DFT results

Calculations on the (110) surface of MnP-type PdGe in Pnma (9.1 Å film) with hybrid DFT (HSE06) yield a theoretical band gap of 0.0 eV.